Computed values

According to r2SCAN on HSE06 geometries, a Hf–C defect pair (Hf(Zr)–C(O)) in baddeleyite (ZrO2) (charge -1, spin 1/2, on the O site with 4 Zr at a mean 2.21 Å, about C1 symmetry, nucleus: O with 4 Zr at 2.13 to 2.32 Å, 2.7 Å from the atom with the most spin) (remark: this charge is never the stable one; in a test radical the isotropic part was over 25% off the all-electron value) has a ¹⁷O Fermi contact term of -19.2 MHz and an electron–nuclear dipolar coupling constant T for ¹⁷O (A∥ = A_iso + 2T) of -5.70 MHz.
At the r2SCAN+rVV10 level, the band of the Hf-O stretch of O bonded to C and Hf (mixed with the Hf-C stretch of CH3 bonded to Hf; one mode per cell) at the reacting site after the step O-H* + Hf(MeCp)2Me(OMe) → O-Hf(MeCp)Me(OMe)* + MeCpH on α-cristobalite SiO2(101) with a single-silanol density of 4.9 nm⁻² (lateral cell size 1.6 nm²) (remark: the product may have lower forms) shows a ⟨d⟩ of the stretching bonds of 1.949 angstrom, a Cartesian IFC between the bonded atoms in the bond direction of 19.6 eV/Å² and a relative contribution of the named vibration to the band of 61 %.
At the r2SCAN+rVV10//rev-vdW-DF2 level, the reaction H2* → 2 H* on Al/Ni-terminated NiAl(110) precovered with 7.5 I per nm² (0.94 nm² cell) (remark: not checked against measurements) shows a reaction energy with each species adsorbed separately of -0.16 eV.
According to r2SCAN ΔSCF, a Ca–As defect pair (Ca(Ga)–As(N)) in GaN (charge +3, atom: As with 2 N at 1.89 to 2.18 Å, 1 Ga at 2.39 Å and 1 Ca at 2.62 Å, part of the defect) (remark: such values missed their lab check) has an As 3d core-level shift with respect to As_Ga in the +2 charge state of -1.83 eV, an initial-state component of the As 3d XPS chemical shift, referenced to arsenic substituting for gallium in the +2 charge state of -1.61 eV and a final-state screening term in ΔEB(As 3d) relative to As_Ga(q = +2) of -0.22 eV.